- α-cristobalite SiO2(101) with 4.9 single silanols per nm², O atom (in C8H8O2Ru; bonded to C; accepting an H bond from O; one of 2 alike) of the adsorbed product of the step Ru(chd)(CO)3 → Ru(chd)(CO)2* + CO (chd = 1,3-cyclohexadiene), coverage 0.61 per nm²: r2SCAN ΔSCF on r2SCAN+rVV10 geometries (remark: its lab check passed, but had no case like this; the product may have lower forms) BE(O 1s) relative to E_vac of the surface prior to adsorption (single-line experimental calibration) 538.24 eV, EB(O 1s) − EB(substrate O 1s) 0.27 eV, ΔBE_initial(O 1s) vs. substrate peak 1.05 eV, final-state term of ΔEB(O 1s) relative to the substrate peak -0.78 eV
- SiO2 on Si(001) under 1.5% biaxial tension, Si atom (bonded to 1 O at 1.66 Å and 2 Si at 2.38 Å; 1.5 Å from the defect's centre; 0.9 Å into the Si from the interface) at an O vacancy (charge 0; 0.3 Å into the Si from the interface) in a stack: PBEsol ΔSCF on HSE06 geometries (remark: atoms' shifts narrowly missed their lab check; one small model of the interface; the frozen core made Si's shifts 12% too large in test molecules) Si 2p XPS chemical shift from the mean binding energy inside the defect-free silicon 1.04 eV, ΔE_init(Si 2p) relative to the mean binding energy inside the defect-free Si 0.87 eV, Si 2p XPS shift, screening part (ref. average peak position inside defect-free silicon) 0.17 eV
- interstitially incorporated Ga in amorphous AlN, charge q = +1, average of all cells: r²SCAN (remark: a learned potential made the glass) Bader charge on the gallium (Ga) atom before migration 0.42 e, total spin moment at the initial state (IS) of the hop 0 μB, distance from Ga to its nearest atom at the start of migration 1.91 Å, host strain energy at the start of the migration path 3.10 eV
- product complex of the gas-phase ligand exchange Pt(CH3)2(cod) + BH3 → PtH(CH3)(cod) + BH2CH3, singlet; cod: 1,5-cyclooctadiene: r2SCAN-D4//ωB97X-D3(BJ) (remark: not checked against measurements) H − H(separated reactants) at 298 K -143.8 kJ/mol
- transfer of one H atom from adsorbed Cp to the Ir(111) surface to leave adsorbed cyclo[CCHCHCHCH]: RPBE//rev-vdW-DF2 activation barrier relative to the adsorbed reactant 1.21 eV
- Zn adatom on a free-standing 1H-WSe2 monolayer containing a single top-layer Se vacancy: r2SCAN+rVV10 (remark: not checked against measurements; a trap on the path costs more to leave) activation energy for passing through the sheet from above, starting from the landing site 3.49 eV, permeation barrier through the sheet from the lower side, relative to the adsorption site where the atom lands 3.37 eV
- polar o-HfO2 with 3.12% of the cations replaced by Ca and 1.56% of the O sites left vacant as compensation, biaxially strained (0%) (001) film, single Hf31CaO63 SQS, coherent polarization reversal by exchange of the polar and nonpolar spacer layers: GGA-PBEsol (remark: the same calculation in r2SCAN+rVV10 missed its lab check; real films switch at far lower fields) intrinsic coercive field from the maximum slope of the switching path, forward 25.2 MV/cm, backward intrinsic coercive field (maximum-slope estimate from the switching path) 17.4 MV/cm
- reaction ZrHCl2(g) + e⁻ → ZrCl2⁺(g) + H(g) + 2e⁻: ωB97M-V//ωB97X-D3(BJ) (remark: not checked against measurements) 0 K thermochemical threshold energy 10.32 eV
- near-interface Si dangling bond with three Si back-bonds at Si2N2O/Si(001), in the silicon, 1.0 Å away from interface 2: HSE06 (remark: one site in one model; one charge is only metastable; this method failed its lab check) trap energy ET − EV for the +1/0 transition, referenced to the Si valence band -0.02 eV, EC − Et (+1/0, Si) 1.15 eV, (+1/0) charge transition level above the a-Si2N2O VBM 1.76 eV, thermodynamic transition level (+1/0), energy below the conduction band minimum of amorphous Si2N2O 3.25 eV
- A-type lanthanum oxide, point defect B_i: HSE06 (remark: r2SCAN misplaces the host's 4f levels; a lower state may be missing; the host's gap may be too narrow; this method missed its lab check) (3+/−) defect level above the top of the valence band 4.08 eV, (3+/−) defect level below the bottom of the conduction band 1.19 eV, (−/3−) defect level above the top of the valence band 4.32 eV, (−/3−) defect level below the bottom of the conduction band 0.95 eV
- C in place of one Al atom in the top plane of the Al-terminated γ-TiAl(110) surface, indices of the four-atom cell, C relaxes off the site: BEEF-vdW on rescaled rev-vdW-DF2 geometries (remark: the same calculation in rev-vdW-DF2 missed its lab check on pure metals) energy cost of replacing one aluminum atom by carbon, relative to gaseous CH4 less 2 H2 and to solid aluminum 2.40 eV, E_segr from a like site at 5.5 Å depth to this site (negative if exothermic) -0.94 eV
- polar orthorhombic (Pca21) Hf0.5Zr0.5O2 with Ba on 6.25% of the cation sites and compensating vacancies on 3.12% of the O sites, (111) film at +2% biaxial strain, one quasi-random Hf15Zr15Ba2O62 cell: r2SCAN+rVV10 (remark: the polar phase is strongly distorted) crystal volume per cation-sublattice site 34.64 Å3, mean polar displacement of the anions from their fluorite sites 0.209 Å, σin-plane, mean (+ tensile, − compressive) 3.0 GPa
- surface reaction NH2NH_ads → NH2_ads + NH_ads over Mo(111): harmonic transition-state theory on r2SCAN+rVV10//rev-vdW-DF2 (remark: the same calculation in rev-vdW-DF2 missed its lab check on barriers) log10 of the forward rate constant in s⁻¹ at 200 °C 9.4, log10 of the forward rate constant in s⁻¹ at 300 °C 10.1, log10 of the forward rate constant in s⁻¹ at 400 °C 10.7, log10 of the reverse rate constant in s⁻¹ at 300 °C, per site at unit coverages -9.4
- zinc blende aluminum arsenide, point defect Zn_Al, q = -1, no scattering by free electrons or holes: HSE06 (partly with r2SCAN force constants) + T-matrix and Boltzmann transport (remark: the same calculation in r2SCAN missed its lab check on dopants that give free carriers; the defect's scattering is probably a little low) n_defect for a 10% reduction in κL at room temperature 6e+18 cm^-3, n_defect for a 50% reduction in κL at room temperature 9.4e+19 cm^-3
- CH3I adsorbed on the Si/Ti-terminated Ti5Si3(0001) surface: rev-vdW-DF2 (remark: the program warned about an electronic state; some starts fell apart, so it may be short-lived) d_min(I–Ti), adsorbate I to surface Ti 2.83 Å, C–H bond length in the adsorbate 1.09 Å, C–I bond length in the adsorbate 2.30 Å
- reaction TaI* + H* → Ta* + HI* on N-terminated ε-TaN(10-11): RPBE//rev-vdW-DF2 (remark: this method puts whole depositions too far uphill) ΔE_rxn (species adsorbed separately) 3.03 eV
- hexagonal SiC (4H, P6₃mc) containing 7.6×10²⁰ Ga atoms/cm³ in place of 1.56% of the C atoms, neutral dopants periodically arranged on hexagonal sites (4 Si neighbors, symmetry 3m), undoped lattice constants from r2SCAN, SOC omitted: TASK on r2SCAN geometries (remark: not checked against measurements; another form is close in energy, and other methods may prefer it) Ga share of the CB edge 1.9 %, CB edge exchange splitting (minority spin minus majority spin) 0.009 eV
- gaseous Co(SiCl3)⁻, quartet, anion of: (trichlorosilyl)cobalt: B2GP-PLYP-D3(BJ)//ωB97X-D3(BJ) (remark: the doublet is spin-contaminated, so the true gap may differ much; a ground state's spin is unsure) electronic energy of the doublet relative to the quartet 0.02 eV
- amorphous InGaZnO4, Zn atom (bonded to 4 O at 1.91 to 2.13 Å), defect-free, quenched sample 4: LAK on r2SCAN geometries (remark: such values missed their lab check; a learned potential made the glass) ⁶⁷Zn quadrupolar coupling constant C_Q -23.3 MHz
- second transition state in the aqueous cleavage of the Si-F bond of SiH3-F by OH⁻, 3 further explicit waters, etchant at 1 mol/L, associative path; at this point: Si-F breaks: ωB97M-V/SMD//B3LYP-D4 Wiberg bond order between the central Si and the leaving F 0.18, central Si atomic charge (IAO) 1.04 e, IAO charge q(F) of the leaving atom -0.67 e
- diamond cubic silicon (space group Fd-3m, no. 227), Ge_Si–Zn_Si center, charge +1, spin 3/2, about C3v symmetry, nucleus: Si with 3 Si at 2.34 Å and 1 Zn at 2.44 Å, 2.44 Å from the atom with the most spin, mean of 3 alike: r2SCAN on HSE06 geometries (remark: the ground state is unsure; probably depends on the cell's size; sensitive to the k-mesh; the isotropic part lacks core polarization) Si-29 contact hyperfine constant -19.4 MHz, anisotropic ²⁹Si hyperfine constant b (A∥ = a + 2b) -7.99 MHz
- Hf0.5Zr0.5O2 + 6.25 at.% Gd + 6.25 at.% Ta (cation basis), orthorhombic Pbca, antipolar, fully relaxed, single Hf14Zr14Gd2Ta2O64 SQS: r2SCAN+rVV10 effective coordination number of tantalum 6.8, mean bond length around Ta 2.052 Å, effective coordination number of oxygen 3.4, mean bond length around O 2.138 Å
- rutile-type TiO2, (111) layer lattice-matched to SnO2 by in-plane strain, space group No. 9, Cc: GGA-PBEsol (remark: not checked against measurements) lowest zone-centre optical mode frequency (24-atom cell, LO–TO splitting neglected) 63 1/cm, highest long-wavelength optical phonon frequency (24-atom cell, no longitudinal-transverse splitting) 769 1/cm
- α-iron, vanadium on a lattice site: RPBE (remark: this method missed its lab check) triply degenerate eigenvalue of the elastic dipole tensor (> 0 for dilatation of the crystal) 3.3 eV
- interstitial O near the interface of amorphous Al2O3 on amorphous InGaZn4O7, 0.3 Å into the amorphous Al2O3 from interface 2, bonded to 1 Al + 1 O at charge 0, bonded to 2 Al + 1 Ga at charge -2: HISS (remark: one site in one model; a metastable level in HSE06; not converged with the cell's size; the same calculation in HSE06 missed its lab check) (0/-1) charge transition level above the a-InGaZn4O7 VBM 2.51 eV, (-1/-2) charge transition level above the a-InGaZn4O7 VBM 1.95 eV
- superlattice built from repeated rutile TiO2/SnO2 (001) bilayers, 1 and 3 cation planes in turn, stress-free, space group Cmmm: GGA-PBEsol (remark: not checked against measurements) lowest zone-centre optical mode frequency (24-atom cell, LO–TO splitting neglected) 89 1/cm, highest long-wavelength optical phonon frequency (24-atom cell, no longitudinal-transverse splitting) 744 1/cm
- GaAs (gallium arsenide) (space group F-43m, no. 216), Sn substituting for Ga at an extrinsic stacking fault (ESF) on (111), q = +1: r2SCAN (VASP) (remark: not checked against measurements; uncertain by about 0.005 eV from the potential step across the fault) dopant segregation energy at the site closest to the fault plane, taken from the side of the polar fault with the lower dopant energy, negative values meaning segregation is favored -0.012 eV, dopant segregation energy at the most favorable site near the fault, taken from the side of the polar fault with the lower dopant energy, negative values meaning segregation is favored -0.029 eV
- HCHO* dissociation to CH2* and O* on the Ru(0001) surface with 1.9 preadsorbed EtCp ligands per nm², A = 1.59 nm²: rev-vdW-DF2 (remark: this method missed its lab check on clean surfaces' barriers; any barrier to entering the layer is left out) transition-state energy referenced to the vapour-phase reactant -0.40 eV
- unsupported 8-cation-layer Hf0.5Zr0.5O2 (110) slab cleaved from the monoclinic P21/c phase, Hf and Zr ordered on alternate planes, bare slab biaxially strained by -1.5%: LDA on r2SCAN+rVV10 geometries (remark: not checked against measurements) E_surf (mean of both faces, relative to the equally strained crystal) 1.70 J/m2, energy relative to the unstrained bulk monoclinic (P21/c) phase 491.5 meV per cation, excess energy of the equally strained parent bulk over the zero-strain bulk monoclinic polymorph (P21/c) -1.1 meV per cation, absolute electrostatic potential energy difference between the vacuum regions on either side of the slab 0.03 eV
- AlEt3 adsorbed on fluorinated monoclinic HfO2(-111), with 18.3 F per nm², coverage 0.76 per nm², intact: r2SCAN+rVV10 (remark: partly dissociated, with a bond stretched by over 18%; the surface is metastable, as it has a lower form; a bond of the surface opens) d_min(C_ads-Hf_surf) 2.32 Å, d_min(Al_ads-F_surf) 1.83 Å, largest Al-C bond length change upon adsorption 0.431 Å, largest change in C–C bond distance upon adsorption -0.010 Å
- interfacial Zn at coincident Cu(111)/Ru(0001), ground-state site, 1 solute atom / 0.72 nm², 13:12 surface-cell match, in-plane rotation 16.1°, strain in Ru -2.7% and -2.7%: r²SCAN (remark: an idealized interface, with no sites tried inside the Ru) nearest Cu neighbour distance from the Zn solute 2.42 Å, nearest Ru neighbour distance from the Zn solute 2.57 Å, Bader charge of solute Zn 0.25 e, atomic volume of the Zn solute (Voronoi) 12.4 Å3
- gaseous CuCl(NH3), name: amminechlorocopper: ωB97X-D3(BJ) zero-point energy EZP 1.087 eV, harmonic wavenumber of the lowest-frequency vibration 112 1/cm, highest normal-mode frequency (harmonic) 3600 1/cm